Calculated properties

## a free-standing (001) film of 3 cation layers cut from polar orthorhombic (Pca21) ZrO2, polar axis c, bare
one-shot HSE06 on r2SCAN+rVV10 orbitals and geometries results
remark: not checked against measurements; includes the effect of the field from its faces' net charge; it may have no barrier to the lower form; only metastable
slab energy in excess of the bulk crystal divided by the total area of both surfaces: 2.066 J/m^2
ΔE vs. bulk monoclinic (P21/c): 1209.6 meV per cation